First-principles data

crystal  symmetry  system  method  remark  result
TiTa2Nb2Ru5  P4/mmm  -  PBE  -  cell volume per atom 15.7 Å³/atom
Mn2CuAuIn8  P422, no. 89  -  PBEsol  -  net magnetic moment μ 0.02 μ_B/atom
cubic AlV2O4  -  relaxed from Imma  HSE06  not the ground state  theoretical band-gap energy 0.00 eV
ordered W0.5Mo0.5O3  I4/mmm, no. 139  -  PBEsol  -  formation enthalpy -2.04 eV per atom
Hg2BiBr  R-3m  -  PBEsol+D3(BJ)  doubtful: it includes the strain energy of another functional's geometry  formation enthalpy -0.10 eV per atom
cubic vanadium nitride  -  in the VO lattice  PBEsol  without LO-TO splitting  highest Γ-point phonon frequency 336 1/cm
SnSi2C3  P3m1, no. 156  -  PET-OMAD-S (machine-learned potential)  doubtful: it includes the strain energy of another functional's geometry  formation enthalpy 0.61 eV per atom
Co3Ni2Si10  Immm, no. 71  +1.2% strain applied along the [100] axis  PBE  -  density of electronic states g(E) within roughly 0.4 eV on either side of the Fermi level 0.224 states/eV per atom; energy difference ΔE with respect to the unstrained lattice 1.251 meV per atom; stress along the uniaxial loading direction (positive for tension) 2.557 GPa
Bi2Sb2Se3Te3  Cm  -1% uniaxial strain along [010]  PBE+D3(BJ)  -  cell volume per atom 29.8 Å³/atom
magnesium selenide  P63mc, no. 186  -  PBE  -  ε_s 7.3
HfPN3  Amm2, no. 38  -  HSE06  -  theoretical band-gap energy 1.83 eV
TaGe  P63/mmc, no. 194  -  PBEsol  without LO-TO splitting  highest Γ-point phonon frequency 305 1/cm